Formula, Space group, Functional, Remark, Result
InSbO2, R-3m, LDA, without LO-TO splitting, highest phonon wavenumber at q = 0 (without LO–TO splitting) 522 cm⁻¹
GaAl2As3, Pmn21, r²SCAN, -, harmonic average of the effective mass of holes over crystal directions 0.221 m0